With hybrid DFT (HSE06), we obtain for MgCu2SiS4 (Pmn21) (+1% biaxial strain in the (001) plane, other dimensions held) a calculated smallest direct gap of 3.013 eV. Measurements on unstrained MgCu2SiS4 (orthorhombic, Pmn21) find a band gap of 3.2 eV.
Calculations on RuP4 (C2221) with PBEsol+DMFT yield a largest screened d-shell local moment in the paramagnetic phase of 0.041 μB and a largest instantaneous d-shell moment m_inst of 1.347 μB.
Calculations on B2 ScRh (Pm-3m) with hybrid DFT (HSE06) yield a calculated band gap of 0.00 eV. Experiment gives it a band gap of 0 eV (CsCl type, a metal, no gap).
With DFT (r2SCAN), we obtain for Ba2SbSiAs (P21/m) a calculated density of 4.692 g/cm³, a mean nearest-neighbor separation of 2.741 Å, a lattice constant a of 7.738 Å, a unit cell dimension b of 4.604 Å, a c of 10.37 Å and a conventional-cell β of 106.8 °.
Calculations on ordered Al0.25Ga0.75SnSe (Pm) with rVV10 yield a formation energy from the elements of -0.25 eV/atom.
With rev-vdW-DF2, we obtain for Sr2TeCl2 (P-3m1) an elastic stiffness c33 of 49.52 GPa, an elastic stiffness c44 of 25.50 GPa, a Poisson's ratio from the Hill-averaged bulk and shear moduli of 0.296, a longitudinal wave velocity of the polycrystalline aggregate of 3.876 km s⁻¹, a transverse acoustic velocity vT in polycrystalline form of 2.084 km s⁻¹ and an elastic Debye temperature θD of 219.1 K.
With GW (G₀W₀@r²SCAN), we obtain for CO2-III a calculated smallest direct gap of 11.26 eV.
With r²SCAN+rVV10, we obtain for Ni2AsI (R3m) (at 0.5 GPa) a volumetric change of -1.268 %.